Sc4SbTe3 (#65), As_Sb defect, sublattice concentration 1/4; MACE-MPA-0 (machine-learned potential); substitution energy -1.06 eV